AlCu₂InO₄ in P2/m by r2SCANh -> calculated band gap 2.23 eV
Sn₃Te₁₀V₂ in C2/m by DFT-LDA -> calculated band gap 0.00 eV
Cl₄CsH₂Rb(100) slab in I422, 3.6 Å slab by HSE -> calculated band gap 6.41 eV
AgHgLiSe₄Si in Pc by M06-SX -> calculated band gap 2.00 eV